First-principles data

When Cl-for-S substitution in a freestanding 1T-phase ZrS2 monolayer is calculated with rev-vdW-DF2 (remark: a shallow level, mostly set by the cell's size; depends on the cell's size; such values missed their lab check), the transition level above valence band (+1/0) is 0.94 eV, the transition level below conduction band (+1/0) is 0.20 eV and the transition level relative to the vacuum level (+1/0) is -5.65 eV.
When a free-standing 1.09 nm thick (112) film of NbP in No. 109 (10 atomic layers, unlike faces with the top one Nb-terminated, 300 K, current along [1-10]) is calculated with r²SCAN (remark: not checked against measurements; magnetic here, unlike the bulk, perhaps spuriously; functionals differ widely on its moments), the ballistic conductance per width (Fermi level shifted by -0.2 eV) is 1.50 G₀/nm, the ballistic conductance per width (Fermi level shifted by -0.1 eV) is 2.01 G₀/nm, the ballistic conductance per width (Fermi level shifted by +0.1 eV) is 2.17 G₀/nm and the ballistic conductance per width (Fermi level shifted by +0.2 eV) is 2.74 G₀/nm.